1. CsPu2Cl5 [No. 71]: r²SCAN+rVV10 effective electron mass in the a direction 0.40 m₀, electron effective mass along the c axis 1.4 m₀, effective mass of electrons along the crystallographic b axis 1.7 m₀
2. C12H21NO3S [P21]: r²SCAN+rVV10 splitting of the top two valence bands 0.00 eV
3. LiSmEu2O4 [No. 62]: HSE06 (remark: 4f levels left out) calculated minimum vertical gap between the valence and conduction bands 0.81 eV
4. Ca2MnZrO6 [No. 14]: r²SCAN+U elastic modulus c11 295 GPa, elastic modulus c12 141 GPa, elastic modulus c13 100 GPa, elastic modulus c22 308 GPa, elastic modulus c23 97.9 GPa, elastic modulus c33 342 GPa
5. BaTiF6 (barium hexafluorotitanate) [No. 225]: r2SCAN energy above the hull (EAH) 71 meV/atom, atomization energy per atom 5.40 eV/atom, calculated density 2.78 g/cc
6. zvyagintsevite (Pd3Pb): r2SCAN imaginary dielectric function ε_2 (interband only) at 0.5 eV 32, imaginary dielectric function ε_2 (interband only) at 0.75 eV 36, imaginary dielectric function ε_2 (interband only) at 1 eV 36, imaginary dielectric function ε_2 (interband only) at 1.25 eV 45, imaginary dielectric function ε_2 (interband only) at 1.5 eV 70, imaginary dielectric function ε_2 (interband only) at 2 eV 34
7. K5BiO5 [No. 5]: r2SCAN number of 2p electrons per oxygen atom in filled states 5.1, normalized first moment of the occupied O 2p projected density of states about the VBM -1.01 eV
8. Ca2RhC2 [P-3m1]: r2SCAN elastic modulus c11 99.1 GPa, elastic modulus c12 47.0 GPa, elastic modulus c13 29.7 GPa, elastic modulus c33 376 GPa, elastic modulus c44 12.7 GPa, elastic modulus c14 -6.6 GPa